DFT results

Compound	Case	Functional	Result
the third transition state in the aqueous cleavage of the Si-O bond of SiF3-OSi(OH)3 (a cluster model of SiO2) by HF with HCl	3 further explicit waters, etchant at 1 mol/L, its parts already together, associative path; at this point: H transfer	ωB97M-V/SMD//B3LYP-D4	Wiberg bond order between the central Si and the leaving O 0.44; intrinsic atomic orbital partial charge on the central silicon atom 2.00 e; intrinsic atomic orbital (IAO) charge of the departing oxygen -0.92 e
the second intermediate in the aqueous cleavage of the Si-O bond of Si(OH)3-OSiH3 (a cluster model of SiO2) by HF with HCl	3 further explicit waters, etchant at 1 mol/L, its parts already together, associative path; at this point: adduct	ωB97M-V/SMD//B3LYP-D4	Wiberg bond order between the central Si and the leaving O 0.33; intrinsic atomic orbital partial charge on the central silicon atom 1.93 e; intrinsic atomic orbital (IAO) charge of the departing oxygen -0.83 e; bond order (Wiberg) of the new Si–F linkage 0.54
first transition state in the aqueous cleavage of the Si-O bond of Si(OH)3-OH by H3PO4	3 further explicit waters, etchant at 1 mol/L, associative path; at this point: Si-O forms	ωB97M-V/SMD//B3LYP-D4	Wiberg bond order between the central Si and the leaving O 0.75; intrinsic atomic orbital partial charge on the central silicon atom 1.91 e; intrinsic atomic orbital (IAO) charge of the departing oxygen -0.91 e; Wiberg bond order of the Si–O bond being formed 0.25
the first intermediate in the aqueous cleavage of the Si-O bond of Si(OH)3-OSn(OH)3 (a cluster model of a silicate of Sn) by HF with H3O⁺	3 further explicit waters, etchant at 1 mol/L, its parts already together, associative path; at this point: adduct	ωB97M-V/SMD//B3LYP-D4	Wiberg bond order between the central Si and the leaving O 0.59; intrinsic atomic orbital partial charge on the central silicon atom 1.90 e; intrinsic atomic orbital (IAO) charge of the departing oxygen -1.02 e; bond order (Wiberg) of the new Si–F linkage 0.48
intermediate in the aqueous cleavage of the Si-O bond of Si(OSiH3)3-OH (a cluster model of SiO2) by acetic acid	3 further explicit waters, etchant at 1 mol/L, associative path; at this point: adduct	ωB97M-V/SMD//B3LYP-D4	Wiberg bond order between the central Si and the leaving O 0.40; intrinsic atomic orbital partial charge on the central silicon atom 1.87 e; intrinsic atomic orbital (IAO) charge of the departing oxygen -0.71 e
third transition state in the aqueous cleavage of the Si-O bond of Si(CH=CH2)(OH)2-OSiH3 (a cluster model of a low-k film or a silane's monolayer) by H3PO4	3 further explicit waters, etchant at 1 mol/L, associative path; at this point: Si-O breaks	ωB97M-V/SMD//B3LYP-D4	Wiberg bond order between the central Si and the leaving O 0.19; intrinsic atomic orbital partial charge on the central silicon atom 1.77 e; intrinsic atomic orbital (IAO) charge of the departing oxygen -0.87 e
the first transition state in the aqueous cleavage of the Si-O bond of Si(OH)3-OGe(OH)3 (a cluster model of SiGe's oxide) by H3PO4	3 further explicit waters, etchant at 1 mol/L, associative path; at this point: Si-O forms	ωB97M-V/SMD//B3LYP-D4	Wiberg bond order between the central Si and the leaving O 0.68; intrinsic atomic orbital partial charge on the central silicon atom 1.89 e; intrinsic atomic orbital (IAO) charge of the departing oxygen -0.97 e; Wiberg bond order of the Si–O bond being formed 0.27
the first transition state in the aqueous cleavage of the Si-O bond of SiF3-OH by water	3 further explicit waters, in pure water, associative path; at this point: Si-O forms	ωB97M-V/SMD//B3LYP-D4	Wiberg bond order between the central Si and the leaving O 0.88; intrinsic atomic orbital partial charge on the central silicon atom 2.11 e; intrinsic atomic orbital (IAO) charge of the departing oxygen -0.94 e; Wiberg bond order of the Si–O bond being formed 0.06
third transition state in the aqueous cleavage of the Si-O bond of SiF3-OB(OH)2 (a cluster model of borosilicate glass) by OH⁻	3 further explicit waters, etchant at 1 mol/L, associative path; at this point: Si-O breaks and 3 H transfers	ωB97M-V/SMD//B3LYP-D4	Wiberg bond order between the central Si and the leaving O 0.45; intrinsic atomic orbital partial charge on the central silicon atom 1.93 e; intrinsic atomic orbital (IAO) charge of the departing oxygen -0.83 e
first transition state in the aqueous cleavage of the Si-O bond of Si(OH)3-OSi(OH)3 (a cluster model of SiO2) by H2O2 (keeping its O-O bond)	3 further explicit waters, etchant at 1 mol/L, associative path; at this point: Si-O forms and H transfer	ωB97M-V/SMD//B3LYP-D4	Wiberg bond order between the central Si and the leaving O 0.66; intrinsic atomic orbital partial charge on the central silicon atom 1.89 e; intrinsic atomic orbital (IAO) charge of the departing oxygen -1.02 e; Wiberg bond order of the Si–O bond being formed 0.32
the transition state in the aqueous cleavage of the Si-O bond of Si(CH3)3-OSiH3 (a cluster model of a low-k organosilicate) by water (helped by NH3)	3 further explicit waters, etchant at 1 mol/L, direct path with no adduct; at this point: Si-O forms, Si-O breaks and H transfer	ωB97M-V/SMD//B3LYP-D4	Wiberg bond order between the central Si and the leaving O 0.44; intrinsic atomic orbital partial charge on the central silicon atom 1.49 e; intrinsic atomic orbital (IAO) charge of the departing oxygen -1.00 e; Wiberg bond order of the Si–O bond being formed 0.35
third transition state in the aqueous cleavage of the Si-O bond of SiF2-O in the ring SiF2O(SiH2O)4 (a cluster model of SiO2) by water	3 further explicit waters, in pure water, associative path; at this point: H transfer	ωB97M-V/SMD//B3LYP-D4	Wiberg bond order between the central Si and the leaving O 0.44; intrinsic atomic orbital partial charge on the central silicon atom 1.97 e; intrinsic atomic orbital (IAO) charge of the departing oxygen -0.90 e
intermediate in the aqueous cleavage of the Si-O bond of Si(OH)-O at a corner of the cube Si8O12, whose other corners bear H (a cluster model of SiO2) by HF2⁻	3 further explicit waters, etchant at 1 mol/L, associative path; at this point: adduct	ωB97M-V/SMD//B3LYP-D4	Wiberg bond order between the central Si and the leaving O 0.69; intrinsic atomic orbital partial charge on the central silicon atom 1.89 e; intrinsic atomic orbital (IAO) charge of the departing oxygen -1.01 e; bond order (Wiberg) of the new Si–F linkage 0.33
third transition state in the aqueous cleavage of the Si-O bond of Si(OSiH3)3-OH (a cluster model of SiO2) by HF with HCl	3 further explicit waters, etchant at 1 mol/L, its parts already together, associative path; at this point: H transfer	ωB97M-V/SMD//B3LYP-D4	Wiberg bond order between the central Si and the leaving O 0.63; intrinsic atomic orbital partial charge on the central silicon atom 1.93 e; intrinsic atomic orbital (IAO) charge of the departing oxygen -0.77 e
second transition state in the aqueous cleavage of the Si-O bond of SiH(OSiH3)2-OSiH3 (a cluster model of hydrogen silsesquioxane) by OH⁻	3 further explicit waters, etchant at 1 mol/L, associative path; at this point: Si-O breaks	ωB97M-V/SMD//B3LYP-D4	Wiberg bond order between the central Si and the leaving O 0.17; intrinsic atomic orbital partial charge on the central silicon atom 1.64 e; intrinsic atomic orbital (IAO) charge of the departing oxygen -1.03 e
intermediate in the aqueous cleavage of the Si-O bond of Si(OSiH3)2(CH3)-OSiH3 (a cluster model of a low-k organosilicate) by water (helped by ethylenediamine)	3 further explicit waters, etchant at 1 mol/L, associative path; at this point: adduct	ωB97M-V/SMD//B3LYP-D4	Wiberg bond order between the central Si and the leaving O 0.48; intrinsic atomic orbital partial charge on the central silicon atom 1.75 e; intrinsic atomic orbital (IAO) charge of the departing oxygen -1.01 e